Q: What does r2SCAN meta-GGA give for a dilute Hf impurity in GdRu2SiC (Cmcm, #63) (remark: it replaces Gd)?
A: The ΔH_sol at saturation is 1.09 eV and the solute relaxation volume is -5.7 Å³ per solute atom.

Q: What does r2SCAN meta-GGA give for a dilute Ti solute on Mo's site in Mo2C (P-31m)?
A: The ΔH_sol at saturation is 0.32 eV and the solute relaxation volume is 0.0 Å³ per solute atom.

Task: estimate the r2SCAN meta-GGA result for a dilute V impurity in D019 WCo3 (remark: it replaces W).
Answer: ΔH_sol at saturation 0.07 eV, solute relaxation volume -2.0 Å³ per solute atom and solute magnetic moment 0.3 μ_B

Q: What does r2SCAN meta-GGA give for a dilute Ge impurity in NbP (I41md, #109) (remark: it replaces P)?
A: The ΔH_sol at saturation is 0.68 eV and the solute relaxation volume is 3.8 Å³ per solute atom.

Task: estimate the r2SCAN meta-GGA result for a dilute Si impurity in Pd8Te (I4/mmm, #139) (remark: it replaces Te).
Answer: ΔH_sol at saturation 0.72 eV and solute relaxation volume -4.6 Å³ per solute atom

Task: estimate the r2SCAN meta-GGA result for a dilute Cu impurity in DyFeC2 (Amm2, #38) (remark: it replaces Fe).
Answer: ΔH_sol at saturation 0.50 eV and solute relaxation volume 0.6 Å³ per solute atom

Task: estimate the r2SCAN+rVV10 result for a dilute Cr impurity in Sb4Te3 (R-3m, #166) (remark: it replaces Sb).
Answer: ΔH_sol at saturation 0.30 eV, solute relaxation volume -14.8 Å³ per solute atom and solute magnetic moment 3.4 μ_B

Q: What does r2SCAN meta-GGA give for a dilute Al impurity in WCoP (Pnma, #62) (remark: it replaces W)?
A: The ΔH_sol at saturation is 0.98 eV and the solute relaxation volume is -0.7 Å³ per solute atom.

Task: estimate the r2SCAN meta-GGA result for a dilute Cr impurity in YB6 (Pm-3m, #221) (remark: it replaces Y).
Answer: ΔH_sol at saturation 1.84 eV, solute relaxation volume 3.0 Å³ per solute atom and solute magnetic moment 3.7 μ_B

Task: estimate the r2SCAN meta-GGA result for a dilute Ir solute in NiAs-type PtBi (P63/mmc) (remark: it replaces Pt).
Answer: ΔH_sol at saturation 0.53 eV and solute relaxation volume -2.5 Å³ per solute atom

Q: What does r2SCAN meta-GGA give for a dilute B atom occupying a Si lattice site in tau4-FeAl3Si2 (Pbcn, #60)?
A: The ΔH_sol at saturation is 1.54 eV and the solute relaxation volume is -5.8 Å³ per solute atom.

Task: estimate the r2SCAN meta-GGA result for a dilute Al impurity in CrB4 (Pnnm, #58) (remark: it replaces Cr).
Answer: ΔH_sol at saturation 2.23 eV and solute relaxation volume 3.1 Å³ per solute atom

Q: What does r2SCAN meta-GGA give for a dilute Cu impurity in FeB-type HfSi (Pnma, #62) (remark: it replaces Si)?
A: The ΔH_sol at saturation is 0.17 eV and the solute relaxation volume is 1.0 Å³ per solute atom.

Task: estimate the r2SCAN meta-GGA result for a dilute Si impurity in Mn23C6 (Fm-3m, #225) (remark: it replaces Mn).
Answer: ΔH_sol at saturation -0.21 eV and solute relaxation volume 1.1 Å³ per solute atom

Task: estimate the r2SCAN meta-GGA result for a dilute Mg atom occupying a Ta lattice site in Ta5B6 (Cmmm, #65).
Answer: ΔH_sol at saturation 0.58 eV and solute relaxation volume -0.1 Å³ per solute atom

Task: estimate the r2SCAN meta-GGA result for a dilute Ba atom occupying a Ru lattice site in rutile-type RuO2.
Answer: ΔH_sol at saturation 3.86 eV and solute relaxation volume 20.4 Å³ per solute atom

Task: estimate the r2SCAN meta-GGA result for a dilute Zn impurity in V2AlC MAX phase (P63/mmc, #194) (remark: it replaces Al).
Answer: ΔH_sol at saturation -0.05 eV and solute relaxation volume -0.7 Å³ per solute atom

Task: estimate the r2SCAN meta-GGA result for a dilute Pt impurity in L21 Rh2CuSn (remark: it replaces Rh).
Answer: ΔH_sol at saturation -0.02 eV and solute relaxation volume 1.8 Å³ per solute atom

Task: estimate the r2SCAN meta-GGA result for a dilute Cu impurity in D03 Fe3Co (remark: it replaces Fe).
Answer: ΔH_sol at saturation 0.50 eV and solute relaxation volume 0.7 Å³ per solute atom

Q: What does r2SCAN meta-GGA give for a dilute Ti impurity in LaIrSi (P213, #198) (remark: it replaces Si)?
A: The ΔH_sol at saturation is 1.22 eV, the solute relaxation volume is 8.0 Å³ per solute atom and the solute magnetic moment is 0.3 μ_B.

Task: estimate the r2SCAN meta-GGA result for a dilute Ag impurity in CsCl-type RuSi (Pm-3m, #221) (remark: it replaces Si).
Answer: ΔH_sol at saturation 0.97 eV and solute relaxation volume 5.1 Å³ per solute atom

Task: estimate the r2SCAN meta-GGA result for a dilute Ga solute in Ir3Si (I4/mcm) (remark: it replaces Si).
Answer: ΔH_sol at saturation 0.26 eV and solute relaxation volume 2.3 Å³ per solute atom

Q: What does r2SCAN+rVV10 give for a dilute Ge impurity in 1T-HfTe2 (remark: it replaces Hf)?
A: The ΔH_sol at saturation is 0.72 eV and the solute relaxation volume is 0.4 Å³ per solute atom.

Q: What does r2SCAN meta-GGA give for a dilute La impurity in Ruddlesden-Popper Sr2IrO4 (remark: it replaces Sr)?
A: The ΔH_sol at saturation is 0.38 eV and the solute relaxation volume is 2.1 Å³ per solute atom.